r2SCAN+U gives Li2HgPuCl8 (#10) an E_f of -1.7 eV atom⁻¹.
DFT-r2SCAN predicts that SrAuAl (P63/mmc) has an E_f of -0.6 eV atom⁻¹.
DFT-r2SCAN gives Sc4FeAu (#15) an E_f of -0.3 eV atom⁻¹.
DFT-r2SCAN gives Mg2Ir2Sn (#15) an E_f of -0.3 eV atom⁻¹.
r2SCAN+U predicts that NaPu2F8 (P-1) has an E_f of -3.9 eV atom⁻¹.
DFT-r2SCAN gives Rb3SiH7 (#127) an E_f of -0.2 eV atom⁻¹.
r2SCAN+rVV10 predicts that CsBe2SbBr8 (#148) has an E_f of -1.1 eV atom⁻¹.
DFT-r2SCAN predicts that SrPd2Au10 (#69) has an E_f of -0.3 eV atom⁻¹.
DFT-r2SCAN predicts that HfAuZn2 (#63) has an E_f of -0.3 eV atom⁻¹.
DFT-r2SCAN predicts that Mg5Ti (#51) has an E_f of 0.1 eV atom⁻¹.
r2SCAN+U gives BiCrNbO6 (#35) an E_f of -2.2 eV atom⁻¹.
DFT-r2SCAN gives Sc4Ti2N3S3 (#15) an E_f of -2.0 eV atom⁻¹.
DFT-r2SCAN predicts that TiIr4Ga3 (#51) has an E_f of -0.6 eV atom⁻¹.
r2SCAN+rVV10 gives TlCaIn2Br5 (#36) an E_f of -1.2 eV atom⁻¹.
DFT-r2SCAN gives ScMgIr2Ga2 (#164) an E_f of -0.7 eV atom⁻¹.
DFT-r2SCAN gives Y2PtGeSi (C2/m) an E_f of -1.1 eV atom⁻¹.
DFT-r2SCAN gives CsLiIrF6 (P312) an E_f of -2.4 eV atom⁻¹.
r2SCAN+rVV10 gives FrB3H8 (Cmcm) an E_f of -0.3 eV atom⁻¹.
r2SCAN+rVV10 gives C18H38FeN14Ni (#2) an E_f of -0.1 eV atom⁻¹.
r2SCAN+rVV10 gives Ra3NBr3 (#12) an E_f of -1.8 eV atom⁻¹.
DFT-r2SCAN gives MnPd14Pt (#38) an E_f of -0.1 eV atom⁻¹.
DFT-r2SCAN gives Ba3Pt2Au (#65) an E_f of -0.8 eV atom⁻¹.
DFT-r2SCAN predicts that BaSrMg2 (#123) has an E_f of 0.0 eV atom⁻¹.
DFT-r2SCAN gives CaLa3Pd12 (#123) an E_f of -0.7 eV atom⁻¹.
DFT-r2SCAN predicts that Ba3Sr12Mg (#123) has an E_f of 0.0 eV atom⁻¹.
DFT-r2SCAN gives KVSe2 (R-3m) an E_f of -1.2 eV atom⁻¹.
DFT-r2SCAN gives Ba2NiSi3 (#189) an E_f of -0.6 eV atom⁻¹.
DFT-r2SCAN predicts that Ra2AcIrO6 (#12) has an E_f of -2.4 eV atom⁻¹.
r2SCAN+rVV10 gives C24H22Cl2N4O6 (#2) an E_f of -0.2 eV atom⁻¹.
DFT-r2SCAN predicts that Sr2Au4Ga3Ge (P-4m2) has an E_f of -0.6 eV atom⁻¹.
DFT-r2SCAN predicts that SmNi2Si2 (#139) has an E_f of -0.9 eV atom⁻¹.
DFT-r2SCAN gives YIn2Ga (P4/mmm) an E_f of -0.5 eV atom⁻¹.